Computed values

orthorhombic mercury zinc telluride HgZn2Te3 (C2221, orthorhombic) by PBEsol (remark: without LO-TO splitting) => ω_max(Γ) 187 1/cm
trigonal Re2S5TeW (P3m1, trigonal) by LDA => formation energy per atom -0.52 eV/atom
CuPtSb (F-43m) by PET-MAD-S 1.6 (machine-learned potential) => mean atomic volume 18.7 Å³/atom
rhombohedral copper zinc oxide Cu2Zn3O5 (R3m, rhombohedral), cell parameters taken from Cd2Zn3O5 by PBEsol+DMFT => largest persistent d-electron local moment in the paramagnet 0.967 Bohr magnetons, largest instantaneous d-shell magnetic moment 0.986 Bohr magnetons
hexagonal C2SSeZr4 (P-6m2, hexagonal) by r2SCAN => mean atomic volume 16.0 Å³/atom
LiBa4CuC2O10 (I-42m), +1.5% uniaxial strain along [100], other dimensions held by PET-OMAD-S+D3(BJ) (machine-learned potential) => strain-induced change in total energy 1.429 meV/atom, uniaxial stress (+ tensile, − compressive) 2.204 GPa
MnCuGa (P63/mmc), +2.4% biaxial strain in the (11-20) plane by WC => density of electronic states g(E) within roughly 0.2 eV on either side of the Fermi level 0.675 states/eV per atom, spin polarization around the Fermi energy -41.25 %, maximum local spin moment 3.266 Bohr magnetons
cubic HfIr2In intermetallic (Fm-3m, cubic) by PET-OMAD-S (machine-learned potential) => formation energy per atom -0.57 eV/atom
monoclinic Pb5S2Te3 (C2/m, monoclinic) by LDA (remark: doubtful) => orientationally averaged effective hole mass (harmonic average) 0.077 m0
Ni2SnSb (P-6m2) by PET-OMat-S (machine-learned potential) => bulk modulus 113 GPa
monoclinic BaO6PdS2 (C2/c, monoclinic) by MACE-MPA-0 (machine-learned potential) => formation energy per atom -1.68 eV/atom
orthorhombic InMgS4SnTl (I222, orthorhombic) by WC (remark: doubtful: it includes the strain energy of another functional's geometry) => enthalpy of mixing ΔH_mix from the I-42m end members MgTl2SnS4 and MgIn2SnS4 0.801 meV/atom